DFT results

According to DFT-r2SCAN, the (100) ordered Sc0.8In0.2N surface in C2/m, #12 (t_film = 18.4 Å) has an electron affinity of 3.3 eV.